DFT results

Formula & Symmetry & Functional & Result \\
\hline
CsMgP & P4/nmm & PBE & mass per unit volume 3.41 g/cm3; decomposition energy (negative if stable) -115 meV atom⁻¹ \\
PbTiF6 & R-3m & r2SCAN & ΔH$_f$ -3.28 eV/atom \\
EuSiO$_3$ & Pm$\bar{3}$m & r2SCAN & mass per unit volume 7.63 g/cm3; decomposition energy (negative if stable) 273 meV atom⁻¹; E$_{coh}$ 6.00 eV/atom; density of states at the Fermi energy 0.35 per eV per atom \\
VBr$_4$ & P$\bar{4}$3m & r2SCAN+U & largest atomic magnetic moment 1.00 μB; magnetisation μ$_{0M}$ 0.00 T; energy of the lowest non-ferromagnetic order relative to the ferromagnetic state -1 meV per magnetic atom \\